DFT results

[DFT (PBEsol)] ordered Mg₀.₅Zn₀.₅O (C2/m, no. 12), -1.2% uniaxial strain along [100]: electron effective mass = 0.28 electron masses
[DFT (PBEsol)] Ba₃ZrHf₂O₉ (P4/mmm, no. 123): electron effective mass = 0.49 electron masses
[r2SCAN meta-GGA] Rb2AgSbBr6 (Fm-3m), on the lattice of K2AgSbBr6: electron effective mass = 0.28 electron masses
[GLLB-SC] GeBi₂Sb₂Se₇ (P3̄m1, no. 164): electron effective mass = 0.15 electron masses
[r²SCAN+rVV10] AlB2N3 (R32), at 1 GPa: electron effective mass = 0.65 electron masses
[DFT (PBEsol)] Sr₂AlNbO₆ (P4/mmm, no. 123) (remark: doubtful): electron effective mass = 0.40 electron masses
[PBE+D4] Rb₂HgF₄ (I4/mmm, no. 139), at 2 GPa: electron effective mass = 0.72 electron masses
[DFT (PBE)] SnWO₅ (Pmn2₁, no. 31): electron effective mass = 0.73 electron masses
[SCAN] ordered Sn₀.₅Ge₀.₅S (P2₁/m, no. 11), on the lattice of SnGeSe2 (remark: doubtful): electron effective mass = 0.35 electron masses
[rVV10] CdSn₅S₆ (Pm, no. 6), -0.75% biaxial strain in the (010) plane: electron effective mass = 0.36 electron masses
[DFT (PBEsol)] ordered Sn₀.₂₅Ge₀.₂₅Si₀.₅O₂ (Pm, no. 6): electron effective mass = 0.32 electron masses
[AM05] Cd4SSe2Te (Cm): electron effective mass = 0.07 electron masses